DFT results

* Cr2In [I4/mmm]: LDA (remark: doubtful: it includes the strain energy of another functional's geometry) energy of formation 0.25 eV per atom
* Sc5InN6 [C2/m]: PBE energy of formation -1.52 eV per atom